transition-state theory on RPBE with r2SCAN+rVV10's prefactor gives a single Ru adatom on 3% biaxially tensile-strained Au(111) (remark: not checked against measurements; the adatom is metastable, as it's lower once it enters or rearranges the surface; probably depends on the cell's size; the prefactor is assumed, and may be tenfold off) a surface exchange rate per path for the adatom at 25 °C of 9.2e+10 s⁻¹.
transition-state theory on r2SCAN+rVV10 with PBEsol's prefactor gives a single Co adatom on Ru(0001) with Bi in a quarter of its top layer (remark: not checked against measurements; the adatom is metastable, as it's lower once it enters or rearranges the surface; the slab's magnetism may be an artefact; the clean slab's structure differs between functionals; the added element's arrangement is assumed; the prefactor is assumed, and may be tenfold off) a surface exchange rate per path for the adatom at 25 °C of 18 s⁻¹, a surface exchange rate per path for the adatom at 100 °C of 3600 s⁻¹, a surface exchange rate per path for the adatom at 250 °C of 1.5e+06 s⁻¹ and a surface exchange rate per path for the adatom at 400 °C of 4.4e+07 s⁻¹.
transition-state theory on PBEsol with r2SCAN+rVV10's prefactor gives Mg_1 on Cu(110) (remark: the same calculation in r2SCAN+rVV10 missed its lab check on barriers; the prefactor is assumed, and may be tenfold off) a surface exchange rate per path for the adatom at 25 °C of 6.7e+06 s⁻¹, a surface exchange rate per path for the adatom at 100 °C of 9e+07 s⁻¹, a surface exchange rate per path for the adatom at 250 °C of 1.7e+09 s⁻¹ and a surface exchange rate per path for the adatom at 400 °C of 8.9e+09 s⁻¹.
transition-state theory on r2SCAN+rVV10 with RPBE's prefactor predicts that Rh_1 on Fe(100) (remark: this method missed its lab check on barriers; the prefactor is assumed, and may be tenfold off) has a surface exchange rate per path for the adatom at 25 °C of 2.5e-10 s⁻¹, a surface exchange rate per path for the adatom at 100 °C of 6.9e-06 s⁻¹, a surface exchange rate per path for the adatom at 250 °C of 0.80 s⁻¹ and a surface exchange rate per path for the adatom at 400 °C of 510 s⁻¹.
transition-state theory on PBEsol with r2SCAN+rVV10's prefactor gives Zn_1 on Ag(100) (remark: the same calculation in r2SCAN+rVV10 missed its lab check on barriers; the prefactor is assumed, and may be tenfold off) a surface exchange rate per path for the adatom at 25 °C of 1700 s⁻¹, a surface exchange rate per path for the adatom at 100 °C of 130000 s⁻¹, a surface exchange rate per path for the adatom at 250 °C of 1.9e+07 s⁻¹ and a surface exchange rate per path for the adatom at 400 °C of 3e+08 s⁻¹.
transition-state theory on RPBE with PBEsol's prefactor gives Pt_1 on Pd(100) (remark: the same calculation in r2SCAN+rVV10 missed its lab check on barriers; the slab's magnetism may be an artefact; the prefactor is assumed, and may be tenfold off) a surface exchange rate per path for the adatom at 25 °C of 72 s⁻¹, a surface exchange rate per path for the adatom at 100 °C of 9300 s⁻¹, a surface exchange rate per path for the adatom at 250 °C of 2.4e+06 s⁻¹ and a surface exchange rate per path for the adatom at 400 °C of 5.1e+07 s⁻¹.
transition-state theory on RPBE gives Os_1 on Ni(100) (remark: the same calculation in r2SCAN+rVV10 missed its lab check on barriers; the prefactor is assumed, and may be tenfold off) a surface exchange rate per path for the adatom at 25 °C of 0.0016 s⁻¹, a surface exchange rate per path for the adatom at 100 °C of 1.8 s⁻¹, a surface exchange rate per path for the adatom at 250 °C of 5600 s⁻¹ and a surface exchange rate per path for the adatom at 400 °C of 470000 s⁻¹.
transition-state theory on r2SCAN+rVV10 gives a single Cu adatom on the Al(111) surface alloy with 25 at.% Ru in the outermost layer (remark: not checked against measurements; the adatom is metastable, as it's lower once it enters or rearranges the surface; a lower route may have been missed; the adatom is partly embedded, or the surface buckles under it; the added element's arrangement is assumed; the prefactor is assumed, and may be tenfold off) a surface exchange rate per path for the adatom at 25 °C of 540000 s⁻¹, a surface exchange rate per path for the adatom at 100 °C of 1.3e+07 s⁻¹, a surface exchange rate per path for the adatom at 250 °C of 5.2e+08 s⁻¹ and a surface exchange rate per path for the adatom at 400 °C of 4e+09 s⁻¹.
transition-state theory on PBEsol with r2SCAN+rVV10's prefactor predicts that Bi_1 on Mo(211) (remark: the same calculation in r2SCAN+rVV10 missed its lab check on barriers; the prefactor is assumed, and may be tenfold off) has a surface exchange rate per path for the adatom at 25 °C of 1.4e-17 s⁻¹, a surface exchange rate per path for the adatom at 100 °C of 8.9e-12 s⁻¹, a surface exchange rate per path for the adatom at 250 °C of 3.8e-05 s⁻¹ and a surface exchange rate per path for the adatom at 400 °C of 0.18 s⁻¹.
transition-state theory on r2SCAN+rVV10 with PBEsol's prefactor gives Ta_1 on W(211) (remark: this method missed its lab check on barriers; the program warned about an electronic state; the slab's magnetism may be an artefact; the prefactor is assumed, and may be tenfold off) a surface exchange rate per path for the adatom at 25 °C of 1.3e-23 s⁻¹, a surface exchange rate per path for the adatom at 100 °C of 1.6e-16 s⁻¹, a surface exchange rate per path for the adatom at 250 °C of 1.8e-08 s⁻¹ and a surface exchange rate per path for the adatom at 400 °C of 0.00052 s⁻¹.
transition-state theory on r2SCAN+rVV10 gives a single Ir adatom on Pt(100) (remark: this method missed its lab check on barriers; functionals disagree on its spin; the prefactor is assumed, and may be tenfold off) a surface exchange rate per path for the adatom at 25 °C of 1.6e+09 s⁻¹, a surface exchange rate per path for the adatom at 100 °C of 7.1e+09 s⁻¹, a surface exchange rate per path for the adatom at 250 °C of 3.7e+10 s⁻¹ and a surface exchange rate per path for the adatom at 400 °C of 9.4e+10 s⁻¹.
transition-state theory on PBEsol with r2SCAN+rVV10's prefactor predicts that a single Co adatom on the Ta(110) surface alloy with 25 at.% Ga in the outermost layer (remark: not checked against measurements; the added element's arrangement is assumed; the prefactor is assumed, and may be tenfold off) has a surface exchange rate per path for the adatom at 25 °C of 2600 s⁻¹, a surface exchange rate per path for the adatom at 100 °C of 200000 s⁻¹, a surface exchange rate per path for the adatom at 250 °C of 2.9e+07 s⁻¹ and a surface exchange rate per path for the adatom at 400 °C of 4.6e+08 s⁻¹.